When AuRh₈ (I4/mmm, #139) is calculated with GFN1-xTB (tight binding), the mean atomic volume is 14.7 Å³ per atom. When a sheet of WTiSeS3 is calculated with HSE (remark: doubtful), the work function Φ is 6.11 eV.